First-principles data

According to DD-PBE0 on HSE06 geometries, the Liᵢ-Mg(Hf) complex in monoclinic HfO₂ (P2₁/c, no. 14) (charge 0, spin 1/2, about C1 symmetry, nucleus: Hf with 7 O at 2.08 to 2.25 Å, 2.25 Å from the atom with the most spin) (remark: this charge is never the stable one; the isotropic part lacks core polarization) has an isotropic ¹⁷⁷Hf hyperfine coupling a of -14.0 MHz and an axial ¹⁷⁷Hf hyperfine coupling b (A∥ = a + 2b) of -0.67 MHz.